{"formula": "amorphous oxide with a metal composition of In:Ga:Zn = 1:1:2", "case": "In atom (bonded to 5 O; 2.49 Å from the defect) at interstitial H (charge +1; as a hydroxyl; nearest metals In at 2.5 Å, Zn at 2.5 Å, In at 2.7 Å, In at 2.7 Å and Zn at 2.7 Å)", "xc": "HSE06 on r2SCAN geometries", "remark": "such values missed their lab check, which had only other elements; a learned potential made the glass", "¹¹⁵In quadrupolar coupling constant C_Q [MHz]": 217}
{"formula": "the reaction N2H4* → 2 NH2* on Ni(111)", "xc": "harmonic transition-state theory on rev-vdW-DF2", "remark": "this method missed its lab check on barriers", "log10(kf/s⁻¹) at 200 °C": 9.0, "log10(kf/s⁻¹) at 300 °C": 9.8, "log10(kf/s⁻¹) at 400 °C": 10.4, "log10 kb (s⁻¹ per site, unit coverages) at 300 °C": -3.7, "log10 of the reactive sticking coefficient at 300 °C": 0.0}
{"formula": "gas-phase electron-impact dissociative ionization POCl3 + e⁻ → Cl⁺ + POCl2 + 2e⁻", "xc": "CCSD(T)//ωB97X-D3(BJ)", "remark": "not checked against measurements", "thermochemical reaction threshold ΔE(0 K) [eV]": 16.58}
{"formula": "Al–I bond cleavage in adsorbed Al(N(CH3)2)I to give adsorbed Al(N(CH3)2) and I on Al/Sc-terminated Al3Sc(111)", "xc": "RPBE//rev-vdW-DF2", "activation barrier relative to the adsorbed reactant [eV]": 0.14}
{"formula": "cubic W", "sg": "Im-3m", "case": "fluorine interstitial at a 71° mixed dislocation with Burgers vector b = 1/2⟨111⟩, Burgers vector 1/2⟨111⟩, line along ⟨111⟩, glide plane (110), one defect per 8.2 Å of line", "xc": "DFT (PBEsol)", "remark": "the same calculation in r2SCAN missed its lab check", "binding energy to the dislocation (positive = attractive) [eV]": 3.72}
{"formula": "threefold-coordinated Si atom bonded to two Si and one O, close to the Al2O3/Si(001) interface", "case": "0.6 Å into the Si from interface 1, the upper (001) face of Si against Al2O3, total charge 0, reaction: Si• + H2O → Si-OH + H", "xc": "r2SCAN+rVV10", "remark": "one path at one site in one model; the released atom ends up bonded, not free; an end point may not be fully relaxed; the path dips below its start; not checked against measurements", "initial-state energy relative to the isolated neutral dangling bond and gas-phase H2O [eV]": -0.40}
{"formula": "WCl2Br3⁺ → WCl2Br2⁺ + Br (gas phase)", "xc": "ωB97M-V//ωB97X-D3(BJ)", "remark": "not checked against measurements; far from the other functionals", "ΔE of dissociation at 0 K [eV]": 1.38}
{"formula": "SnH(SiH3) → Sn(SiH3) + H (gas phase)", "xc": "r2SCAN-D4//ωB97X-D3(BJ)", "remark": "not checked against measurements", "BDE(0 K) [eV]": 2.49}
{"formula": "Ru", "sg": "P63/mmc", "case": "Ru vacancy at the top of the slip by 1/3[1-100] on (0001)", "xc": "DFT (r2SCAN)", "remark": "not checked against measurements; the reference site may not be converged", "E_seg at the site nearest the fault plane, negative for binding [eV]": -0.605}
{"formula": "CH3CH2OH(ads) → CH2CH2OH(ads) + H(ads) on Rh(111) at a Cl precoverage of 6.0 nm⁻²", "case": "1.01 nm² cell", "xc": "harmonic transition-state theory on RPBE//rev-vdW-DF2", "log10(kf/s⁻¹) at 200 °C": -0.7, "log10(kf/s⁻¹) at 300 °C": 1.4, "log10(kf/s⁻¹) at 400 °C": 2.9, "log10 kb (s⁻¹ per site, unit coverages) at 300 °C": 9.5}
{"formula": "CrB-type SiY", "xc": "DFT (r2SCAN)", "remark": "not checked against measurements", "electron-phonon coupling constant λ": 0.267, "electron–phonon transport coupling parameter λtr for current along a": 0.288, "λtr along the b axis": 0.278, "λtr,c": 0.336, "logarithmically averaged phonon energy ħω_log [meV]": 22.4}
{"formula": "methylated a-SiO2 slab modeling SiOCH, bearing 2.8 Si-CH3 groups and 1.4 OH groups per nm²", "case": "reaction AcOH → OAc* + H* (by O-H scission, opening one of the surface's Si-O bonds; AcOH = acetic acid), 1.45 nm² cell", "xc": "r2SCAN+rVV10", "remark": "one patch of a glass that a learned potential made; the slab may have a lower form", "H–O separation at the saddle point for the bond that forms [angstrom]": 1.23, "O–Si separation at the saddle point for the bond that forms [angstrom]": 1.85, "O–H separation at the saddle point for the bond that breaks [angstrom]": 1.17, "O–Si separation at the saddle point for the bond that breaks [angstrom]": 1.88, "lower bound on the imaginary frequency along the reaction coordinate at the transition state [cm⁻¹]": 848}
{"formula": "amorphous oxide with a metal composition of In:Ga:Zn = 1:3:6", "case": "Zn atom (bonded to 4 O; 3.56 Å from the defect) at an O vacancy (charge +2; the missing O was bonded to 1 Ga and 2 Zn; nearest metals Zn at 1.9 Å, Ga at 2.4 Å, Zn at 2.5 Å, Ga at 2.8 Å and Zn at 3.6 Å)", "xc": "DFT (r2SCAN)", "remark": "such values missed their lab check; a learned potential made the glass", "QCC C_Q for Zn-67 [MHz]": 28.0, "quadrupolar asymmetry parameter ηQ": 0.19}
{"formula": "reaction intermediate on the gas-phase addition pathway from MoO2Br2 and BH3 to MoH(O)(BH2O)Br2", "case": "singlet, with both the old and the new bonds", "xc": "ωB97X-D3(BJ)", "interatomic distance R(B-H) for the bond cleaved during the reaction [angstrom]": 1.40, "Mayer bond order of the reaction's scissile B–H bond": 0.41, "Mo–H distance (bond formed in the reaction) [angstrom]": 1.80, "Mayer bond order of the Mo–H bond formed in the reaction": 0.53, "B–O distance (bond formed in the reaction) [angstrom]": 1.47, "Mayer bond order of the B–O bond formed in the reaction": 0.85}
{"formula": "the reaction CHC(CH)NCH* → CHCCH* + HCN* on Si-terminated CoSi2(111)", "xc": "optB88-vdW//rev-vdW-DF2", "remark": "not checked against measurements", "energy change of the surface reaction, each species adsorbed on its own [eV]": 0.18}
{"formula": "Ga(O2CH)2 + rearranged O2CH⁺ + 2e⁻ channel in the electron ionization of gas-phase Ga(O2CH)3", "xc": "B2GP-PLYP-D3(BJ)//ωB97X-D3(BJ)", "remark": "not checked against measurements", "thermochemical reaction threshold ΔE(0 K) [eV]": 12.14}
{"formula": "a single Cu adatom on monolayer h-BN", "xc": "DFT (PBEsol)", "remark": "the same calculation in r2SCAN+rVV10 missed its lab check on metal adatoms", "E_ads (vs. isolated atom, negative = bound) [eV]": -0.477}
{"formula": "Al3Ta", "sg": "I4/mmm", "case": "Ta vacancy, D022 structure", "xc": "RPBE", "remark": "the same calculation in r2SCAN missed its lab check on diffusion in compounds", "effective defect formation energy in the stoichiometric compound at 300 °C [eV]": 1.16}
{"formula": "fluorinated α-Al2O3(0001), with 15.3 F per nm²", "case": "ligand transfer F* + TiCl4 → Cl* + TiFCl3, which hands Cl to a top Al atom (originally bonded to 3 O and 3 F), 1.37 nm² cell", "xc": "RPBE//r2SCAN+rVV10", "remark": "r2SCAN+rVV10 missed its lab check on barriers; a surface atom is also pulled from its site", "activation energy from the adsorbed state [eV]": 3.01, "energy of the TS referenced to the separated reactants [eV]": 3.20, "reverse activation energy from the adsorbed products [eV]": 0.97}
{"formula": "D023-Ga3Zr", "case": "r2SCAN structure", "xc": "DFT (r2SCAN)", "(ρ₀λ)_a, constant mean free path [×10⁻¹⁶ Ω m²]": 15.1, "c-axis ρ₀λ figure of merit in the constant-mean-free-path approximation [×10⁻¹⁶ Ω m²]": 32.0, "ratio λ/⟨σ⟩ of mean free path to direction-averaged conductivity (constant λ) [×10⁻¹⁶ Ω m²]": 18.4}
{"formula": "wz-AlN:Mg,W with 12.5% Mg and 4.17% W as percentages of all cation sites", "case": "stress-free, one quasi-random Al40Mg6W2N48 cell", "xc": "DFT (r2SCAN)", "basal-plane static dielectric constant at fixed strain": 8.55, "static dielectric constant parallel to c at constant strain, ε∥^S": 10.79}
{"formula": "substrate-free Hf0.5Zr0.5O2 film 3 cation layers thick, cut parallel to the (100) plane of the antipolar Pbca crystal", "case": "indexed on a 10.0 × 5.2 × 5.1 Å cell, Hf and Zr in alternate planes, bare", "xc": "r2SCAN on r2SCAN+rVV10 geometries", "remark": "not checked against measurements", "ΔE_bulk of the parent phase relative to the m-phase (P21/c) [meV per cation]": 40.9}
{"formula": "bond cleavage in TaNI2* yielding TaNI* + I* on ε-TaN(10-11) terminated by N atoms", "xc": "harmonic transition-state theory on rev-vdW-DF2", "remark": "this method missed its lab check on barriers; an earlier saddle may be higher", "log10(kf/s⁻¹) at 200 °C": 11.8, "log10(kf/s⁻¹) at 300 °C": 11.8, "log10(kf/s⁻¹) at 400 °C": 11.8, "log10 kb (s⁻¹ per site, unit coverages) at 300 °C": 10.7}
{"formula": "Si–C bond cleavage by aqueous HF2⁻ in the low-k organosilicate cluster model Si(CH3)2(OH)-CH3", "case": "3 further explicit waters, etchant at 1 mol/L, direct path with no adduct", "xc": "B3LYP-D4/C-PCM", "remark": "this method missed its lab check; B3LYP-D4 and ωB97M-V disagree, so the saddle may be misplaced", "free-energy increase ΔG at 25 °C between the two states identified by ωB97M-V as setting the barrier [kJ/mol]": 192.3}